## amorphous SiO2/largely crystalline HfO2 with a mixed oxide layer of 75% Ba and 25% Lu
r2SCAN results
remark: a learned potential made the glass
ΔV_th: -1.091 V
thickness increment Δt: 2.914 Å
E_form per cation w.r.t. crystalline oxide: -1.173 eV

## amorphous SiO2/largely crystalline HfO2 with an oxide layer of 50% Ca and 50% Dy
r2SCAN results
remark: a learned potential made the glass
ΔV_th: -0.680 V
thickness increment Δt: 2.284 Å
E_form per cation w.r.t. crystalline oxide: -0.346 eV

## niobium disilicide (0001) deposited on potassium arsenide (0001)
r2SCAN+rVV10 results
remark: this method failed a lab check: work of separation
work of separation W_sep: 0.72 J m⁻²

## Ba0.5Pb0.5Sn0.75Ti0.25O3/bismuth scandate heterojunction, strained to SrSnO3 (001)
a dielectric-dependent hybrid with spin–orbit coupling results
remark: this method failed a lab check: barrier for electrons
conduction band offset (BiScO3 relative to Ba0.5Pb0.5Sn0.75Ti0.25O3): 0.018 eV

## MoSi2(001)/Si(110) interface with Sb substituted for Si, 1.59×10¹⁴ cm⁻²
r2SCAN results
remark: the contact is strongly strained; an idealized interface; this method failed its lab check
relative energy when substituting for Si in the bulk-like region of Si (main interface site = 0): 0.97 eV
energy on the substitutional site in the fifth atomic layer of Si relative to the main interface site: 0.76 eV
relative energy (Si site in the 2nd Si atomic layer vs. main interface site): 0.14 eV
site energy w.r.t. the main interface site (substitutional, 1st Si atomic layer): 0.00 eV
total energy with the impurity replacing Si in the first atomic layer of MoSi2 minus that with it at the main interface site: 0.31 eV
E_rel (Si site, MoSi2 interior, main interface site = 0): 1.79 eV

## aluminum phosphide (100) deposited on cadmium cyanamide (01-12)
r2SCAN+rVV10 results
work of separation W_sep: 1.17 J m⁻²
shortest film–substrate distance: 1.89 Å
dipole-induced potential shift at the interface: 0.85 eV

## YRh2(110) deposited on titanium cobalt antimonide (110)
r2SCAN+rVV10 results
remark: this method failed a lab check: work of separation
work of separation W_sep: 3.29 J m⁻²

## Ga_Si substitutional defect at the Ti3SiC2(0001)//4H-SiC(0001) interface, 3.05×10¹⁴ cm⁻²
HSE06 results
remark: a lone dopant may differ; an idealized interface; the same calculation in r2SCAN failed its lab check on Si and Ge
Schottky barrier height change for electrons relative to the clean interface: 0.38 eV

## interface between crystalline HfWN2 and hafnium oxide, with 2 O/nm² at the interface
r2SCAN results
remark: a learned potential made the glass; this method failed its lab check
Φ_m,eff: 3.906 eV

## interface between Al3Sb and hafnium silicate
r2SCAN with HSE06 band edges results
remark: a learned potential made the glass; doubtful
φ_Bp: 4.934 eV

## Ti3Se4(10-10) deposited on lithium nitride (10-10)
r2SCAN+rVV10 results
shortest film–substrate distance: 1.81 Å
dipole-induced potential shift at the interface: 2.38 eV

## rhombohedral molybdenum disulfide (0001) deposited on trigonal silicon nitride (10-10)
r2SCAN+rVV10 results
work of separation W_sep: 0.66 J m⁻²
shortest film–substrate distance: 2.31 Å
dipole-induced potential shift at the interface: -0.93 eV

## epitaxial strontium zirconate deposited on germanium(001), with 4 added O atoms
r2SCAN+rVV10 results
remark: it rests on a soft mode; an idealized interface; not checked against measurements
inverse interface capacitance 1/C_i (ions relaxed): 8.6 m²/F
extra SiO₂-equivalent thickness with electronic and lattice screening: 3.0 Å

## PdP2O6(010) deposited on NbRuSb(110)
r2SCAN+rVV10 results
shortest film–substrate distance: 2.11 Å

## ErBi on Si(111)
r2SCAN with HSE06 band edges results
remark: this method failed its lab check; 4f levels left out
φ_Bn: 0.43 eV
φ_Bp: 0.69 eV

## cubic carbon(110) on top of Sr3SiO(100)
r2SCAN+rVV10 with HSE06 band edges results
valence band offset (C relative to Sr3SiO): -1.53 eV
conduction band offset (C relative to Sr3SiO): 3.09 eV